Calculated properties

zinc oxide (ZnO), vacancy on the zinc sublattice paired with substitutional nitrogen on the oxygen site, charge +1, spin 1, about C1 symmetry, nucleus: Zn with 3 O at 1.93 to 1.96 Å and 1 N at 2.19 Å, 2.19 Å from the atom with the most spin | r2SCAN on HSE06 geometries | ⁶⁷Zn quadrupolar coupling constant C<sub>Q</sub>: 27.4 MHz | spin-up minus spin-down electron count in the atom's Voronoi cell: 0.055 electrons
IGZO (InGaZnO<sub>4</sub>) (space group P2/m), substitutional chromium on the gallium site, Ga and Zn ordered in rows, charge +2, spin 1/2, about Cs symmetry, nucleus: Zn with 4 O at 1.95 to 2.02 Å, 3.31 Å from the atom with the most spin, mean of 2 alike | PBEsol on HSE06 geometries | ⁶⁷Zn quadrupolar coupling constant C<sub>Q</sub>: -7.94 MHz | spin-up minus spin-down electron count in the atom's Voronoi cell: 0.003 electrons